First-principles data

r2SCAN gives BaAg2Ge2 (#129) a crystal density of 7.15 g/cm³, a formation energy with respect to competing phases of 95 meV/atom, an energy of cohesion of 3.39 eV/atom and a density of states at the Fermi level of 0.45 per eV per atom.

r2SCAN predicts that α-W has an E_f of 0.00 eV/atom.